InHgPt (space group P42/mmc) | r2SCAN meta-GGA (remark: doubtful: the k-mesh, or the interpolation on it, may be too coarse) | mean density of states in a window of roughly ±0.4 eV centred on E_F: 0.394 states/eV per atom
Cu4PtY (space group F-43m) | TPSS | mean density of states in a window of roughly ±0.4 eV centred on E_F: 0.481 states/eV per atom
Ta2Zr3C5 (space group C2/m) | r2SCAN+SOC | mean density of states in a window of roughly ±0.4 eV centred on E_F: 0.257 states/eV per atom
FeNiB2 (space group Pmn21) | DFT (PBE) | mean density of states in a window of roughly ±0.4 eV centred on E_F: 0.479 states/eV per atom
ordered In0.5Al0.5P0.5Sb0.5 (space group R3m), neutral Sb_P, 28 atoms per supercell | DFT (PBE) | mean density of states in a window of roughly ±0.4 eV centred on E_F: 0.401 states/eV per atom
YB6 (space group Pm-3m), neutral B vacancy, 28-atom cell | DFT (PBEsol) | mean density of states in a window of roughly ±0.4 eV centred on E_F: 0.153 states/eV per atom
PtSrAs (space group P63/mmc) | r2SCAN meta-GGA | mean density of states in a window of roughly ±0.4 eV centred on E_F: 0.500 states/eV per atom
Si2GeC (space group P-4m2) | DFT (PBE) | mean density of states in a window of roughly ±0.4 eV centred on E_F: 0.208 states/eV per atom
rock-salt HfN (space group Fm-3m), W substituting for Hf, 12.5% W | DFT (PBE) | mean density of states in a window of roughly ±0.4 eV centred on E_F: 0.315 states/eV per atom
ordered Ta0.25Nb0.75As0.5P0.5 (space group Pmm2), S_P (next to 6 Nb), with 25% sulfur | r2SCAN meta-GGA | mean density of states in a window of roughly ±0.4 eV centred on E_F: 0.299 states/eV per atom
ordered Mg0.75Zn0.25Se (space group Pm-3m) | DFT (PBEsol) (remark: doubtful) | mean density of states in a window of roughly ±0.4 eV centred on E_F: 0.068 states/eV per atom
CoTa2 (space group I4/mcm), biaxially strained by -1% in the (001) plane | PBE+SOC | mean density of states in a window of roughly ±0.4 eV centred on E_F: 0.914 states/eV per atom
B2 ScAg (space group Pm-3m) | AM05 | mean density of states in a window of roughly ±0.4 eV centred on E_F: 0.981 states/eV per atom
Zr3STe5 (space group P3m1), Se_Te (site 4 of 5), substitution level 1/20 | PBE+D3(BJ) | mean density of states in a window of roughly ±0.4 eV centred on E_F: 0.315 states/eV per atom
TlY3P4 (space group Pm-3m), neutral Va_Y, 32 atoms per supercell | DFT-LDA | mean density of states in a window of roughly ±0.4 eV centred on E_F: 0.267 states/eV per atom
Sr2HfNbO6 (space group P21/c) | r2SCAN meta-GGA | mean density of states in a window of roughly ±0.4 eV centred on E_F: 0.251 states/eV per atom
Pt3S2Se4 (space group P3m1), Sb_S (site 1 of 2), substitution level 1/8 | rev-vdW-DF2 | mean density of states in a window of roughly ±0.4 eV centred on E_F: 0.248 states/eV per atom
Sb2Te3 (diantimony tritelluride) (space group Immm), Bi_Te (site 2 of 4), with 16.7% bismuth | DFT (PBEsol) | mean density of states in a window of roughly ±0.4 eV centred on E_F: 0.557 states/eV per atom
L21 Co2MnSi, Fe_Co, with 25% iron | DFT (PBE) | mean density of states in a window of roughly ±0.4 eV centred on E_F: 0.469 states/eV per atom | spin polarization near the Fermi level: 80.24 % | M_tot per cell: 9 μB | largest on-site spin moment: 2.637 μB
PtTaS2Se2 (space group P-3m1) | DFT (PBE) | mean density of states in a window of roughly ±0.4 eV centred on E_F: 0.307 states/eV per atom
Si5C (space group I-4m2), Ge_Si (site 2 of 3), substitution level 1/45 | WC | mean density of states in a window of roughly ±0.4 eV centred on E_F: 0.105 states/eV per atom
Ba2TiNbO6 (space group P4/mmm), neutral O vacancy (next to 1 Nb and 1 Ti), 30-atom cell | DFT (PBEsol) | mean density of states in a window of roughly ±0.4 eV centred on E_F: 0.308 states/eV per atom
GaZrH3 (space group C2/c) | DFT-LDA | mean density of states in a window of roughly ±0.4 eV centred on E_F: 0.210 states/eV per atom
ThP (thorium monophosphide) (space group Pm-3m) | r2SCAN meta-GGA | mean density of states in a window of roughly ±0.4 eV centred on E_F: 0.660 states/eV per atom | Hill shear modulus: 39.73 GPa | Young's modulus E in the Hill approximation: 106.3 GPa | elastic stiffness constant C11: 197.0 GPa | elastic stiffness constant C12: 65.86 GPa | elastic stiffness constant C44: 28.07 GPa
CoTe2 (space group Pnnm), neutral H interstitial, 24-atom cell | DFT (PBEsol) | mean density of states in a window of roughly ±0.4 eV centred on E_F: 0.720 states/eV per atom
C15 W2Hf, vanadium-on-hafnium substitution, substitution level 1/8 | DFT (PBE) | mean density of states in a window of roughly ±0.4 eV centred on E_F: 0.479 states/eV per atom
Al4TaTi (space group Amm2), Nb_Ta, substitution level 1/6 | DFT (PBE) | mean density of states in a window of roughly ±0.4 eV centred on E_F: 0.442 states/eV per atom
ZrMoS4 (space group P-6m2), As_S (next to 3 Mo), substitution level 1/16 | GFN1-xTB (tight binding) (remark: doubtful: it relaxed to a cell whose proportions differ from the given one's by over 8%) | mean density of states in a window of roughly ±0.4 eV centred on E_F: 0.573 states/eV per atom
TiTa2MoSi8 (space group Pmm2) | DFT (PBE) | mean density of states in a window of roughly ±0.4 eV centred on E_F: 0.451 states/eV per atom
TaZrC2 (space group P4/mmm), neutral Zr_Ta, 32 atoms per supercell | DFT (PBE) | mean density of states in a window of roughly ±0.4 eV centred on E_F: 0.252 states/eV per atom
NbSe2 (niobium(IV) selenide) (space group P63/mmc), neutral Va_Nb, 24 atoms per supercell | GFN1-xTB (tight binding) | mean density of states in a window of roughly ±0.4 eV centred on E_F: 1.062 states/eV per atom
Hf2CN (space group R-3m), Sn_Hf, with 25% tin | DFT (PBE) | mean density of states in a window of roughly ±0.4 eV centred on E_F: 0.051 states/eV per atom